{"formula": "Zn7S4Se3", "sg": "R3m", "case": "R3m order with 43% unlike pairs", "xc": "DFT (PBEsol)", "mean atomic volume [Å^3/atom]": 21}
{"formula": "rhombohedral ordered SnS0.4Se0.6", "sg": "R-3m", "case": "uniaxial strain ε = -2% along [100]", "xc": "hybrid DFT (HSE06)", "remark": "doubtful: the step to a band edge, which was taken from another method's bands, may not hold here", "computed band gap E_g [eV]": 0.0}
{"formula": "tetragonal TiW2N3", "sg": "I4/mmm", "xc": "DFT (r2SCAN)", "mass density [g/cc]": 12.37, "⟨d_NN⟩ [angstrom]": 2.099, "lattice parameter along the a axis [angstrom]": 2.864, "cell parameter along the c axis [angstrom]": 14.98, "Ti-site bond length averaged over the 6 nearest neighbours [angstrom]": 2.305}
{"formula": "Y2AgGa", "sg": "P4/mmm", "xc": "DFT (PBE)", "bulk elastic modulus [GPa]": 66}